Compound; Space group; System; Method; Remark; log10 of the bromine solubility (atoms per host atom) at 100 °C; log10 of the bromine solubility (atoms per host atom) at 400 °C; log10 of the bromine solubility (atoms per host atom) at 800 °C
Pt; Fm-3m; Br interstitial, in 1 bar HBr + 1 bar H2, provided no compound precipitates; PBEsol on rescaled r2SCAN geometries; "not checked against measurements; run without spin, though r2SCAN would give the crystal moments; the small cell strains the interstitial, raising its energy"; -106.0; -61.2; -40.3